Simulation summary

AlCu6Y2 (P-3m1) by HSE → density of states within about 0.4 eV of the Fermi energy 0.382 states/eV per atom
C7Hf4Zr3 (R-3m), Zr_Hf^0 center (site 1 of 2), 42-atom cell by r²SCAN → density of states within about 0.4 eV of the Fermi energy 0.133 states/eV per atom
Co2N (Pbcn) by GGA-PBEsol → density of states within about 0.4 eV of the Fermi energy 0.992 states/eV per atom
Zr6NiGa2 (P-62m), neutral Ga interstitial, 27-atom cell by r²SCAN → density of states within about 0.4 eV of the Fermi energy 0.887 states/eV per atom
SrFeGa4 (Pmma), Si substituting for Ga (4-fold site), 1 in 16 by GGA-PBEsol → density of states within about 0.4 eV of the Fermi energy 0.591 states/eV per atom, spin polarization near the Fermi level -12.40 %, highest spin magnetic moment among all atomic sites 0.577 Bohr magnetons
Al6MoTi (P4/mmm), N_i^0 center, 32-atom cell by GGA-PBEsol → density of states within about 0.4 eV of the Fermi energy 0.376 states/eV per atom
Pd8Sr3Y (Cm), V_Pd^0 center (site 1 of 4), 36-atom cell by r²SCAN → density of states within about 0.4 eV of the Fermi energy 0.445 states/eV per atom
LaNi6Ge4 (P-6m2), neutral Ge vacancy (10-fold site), 33-atom cell by r²SCAN → density of states within about 0.4 eV of the Fermi energy 0.597 states/eV per atom
HfZr3N2 (Cmmm), Mo substituting for Hf, 1 in 4 by HSE → density of states within about 0.4 eV of the Fermi energy 0.338 states/eV per atom
In3Ga (Fmmm) by r2SCAN+D3(BJ) → density of states within about 0.4 eV of the Fermi energy 0.384 states/eV per atom
Cu3Ru3Nb2 (P-3m1) by DFT-LDA → density of states within about 0.4 eV of the Fermi energy 0.601 states/eV per atom
Sn3Ge4 (P-1), Tl substituting for Sn (site 3 of 3), 1 in 12 by HSE → density of states within about 0.4 eV of the Fermi energy 0.112 states/eV per atom
In4MgS8Sn (R3m), Si_In center (4-fold site), 1 in 8 by HSE → density of states within about 0.4 eV of the Fermi energy 0.091 states/eV per atom
BaYCu2Ge2 (P-3m1) by DFT-LDA → density of states within about 0.4 eV of the Fermi energy 0.460 states/eV per atom
N2PbTi4Zn (P-6m2), O_N center, 25% O by vdW-DF3-opt2 → density of states within about 0.4 eV of the Fermi energy 0.625 states/eV per atom
tetragonal CuO2Sr, Sb_Cu center, 25% Sb by HSE (remark: doubtful: the average over energy may be far from the value at the Fermi level itself, and can even change the other way) → density of states within about 0.4 eV of the Fermi energy 0.048 states/eV per atom